DFT results

| Crystal | Space group | Case | Functional | Calculated energy band gap [eV] | experiment |
|---|---|---|---|---|---|
| cubic Cu | Fm-3m | under an applied pressure of 4 GPa | r2SCAN | 0.00 | Cu (Fm-3m) at ambient pressure: band gap 0 eV (a metal, no gap) |